{"compound": "4H-carborundum", "system": "pair made of an aluminum-on-silicon substitution and a chlorine-on-carbon substitution, 4H polytype, charge -1, spin 1/2, on the hexagonal site of C and the quasi-cubic site of Si, about C1 symmetry, nucleus: Si with 4 C at 1.88 to 1.90 Å, 2.65 Å from the atom with the most spin", "method": "DD-PBE0 on HSE06 geometries", "remark": "rough, as it's sensitive to the k-mesh; the isotropic part lacks core polarization", "²⁹Si Fermi contact term [MHz]": -29.0, "anisotropic HF interaction constant b for ²⁹Si (defined by A∥ = a + 2b) [MHz]": -1.32}